Computed values

Formula  Symmetry  Case  Theory  Remark  Result
Cu1 F6 Ga1  R-3  -  r2SCAN+U  -  B_0 53 GPa
Ir2 Mg1 Sc3  P4/mmm  -  DFT-r2SCAN  -  ħω_p (r²SCAN) 3.99 eV; phonon contribution to the resistivity at 77 K (Ziman formula, r2SCAN meta-GGA) 2.39 μΩ·cm; τ_Drude (300 K, r2SCAN) 18.1 fs; temperature coefficient of resistivity (TCR) due to electron-phonon scattering at 300 K 0.370 % per K; resistivity anisotropy ρ_max/ρ_min (r2SCAN) 1.22; r2SCAN electron-phonon resistivity at 300 K in the lowest-resistivity direction 14.94 μΩ·cm
Ge1 Pd8 Sn2(113) surface  P4/mmm  -  DFT-r2SCAN  -  electron work function 4.72 eV
Be1 Cd2 O3  Cmc21  -  DFT-r2SCAN  -  κ_lat along the a axis at 300 K from the phonon Boltzmann equation in r2SCAN 4.93 W m⁻¹ K⁻¹; lattice thermal conductivity along the b axis at 300 K (BTE, r2SCAN) 5.62 W m⁻¹ K⁻¹; c-axis lattice thermal conductivity at 300 K from the Boltzmann transport equation with r2SCAN 6.09 W m⁻¹ K⁻¹; Λ_50 at 300 K (phonon BTE, r2SCAN) 69.1 nm; directionally averaged lattice thermal conductivity κ_l at 300 K for a monoisotopic composition (Peierls–Boltzmann equation, r2SCAN) 5.61 W m⁻¹ K⁻¹; four-phonon (4ph) share of scattering among the phonons responsible for heat transport at 300 K from the Peierls–Boltzmann equation in r2SCAN 15.4 %
orthorhombic CsCu5S3  -  -  an optimally tuned hybrid (PBE-based, with a spin-orbit correction)  -  calculated difference between the minimum direct gap and the fundamental gap with the optimally tuned hybrid functional 0.01 eV
ZnSb2O6  P42/mnm  gap: HSE06, wavelength: 275, period: 100, width: 30, height: 150  Meep, on r2SCAN with the gap of HSE06  -  WGP extinction ratio at λ = 275 nm 3.5 dB; wire-grid pass-axis transmission (275 nm) 87 %
Y3Si2  P4/mbm  -  r2SCAN, for the best-conducting or the mean polarisation  above a zero of ε1 at 0.52 eV that is too damped to count  lowest plasmon energy (best-conducting or mean polarization) 14.57 eV
Sc2Ti2O7  C2/m  -  DFT-HSE06  -  calculated E_g 5.51 eV
N3 Si2 Ti5  R-3m  -  DFT-r2SCAN  -  E_form -1.44 eV atom⁻¹
I1 In1 S1  P21/c  -  DFT-HSE06  without LO-TO splitting  top zone-centre optical mode 338 cm-1
Fe1 Mg1 O10 Ti4(100) surface  Amm2  -  DFT-r2SCAN  -  ionization energy 3.86 eV
Ni5 Si1 Zn2  I4/mmm  -  DFT-r2SCAN  -  middle principal plasma frequency normalised by the highest 0.74; solar absorptance of a flat surface 38 %; luminous transmittance in daylight (10 nm film) 30 %; plasmonic figure of merit −ε′/ε″ at 633 nm 0.53; reflectivity R(λ = 633 nm) 63 %; reflectance difference between polarizations at 633 nm 14 points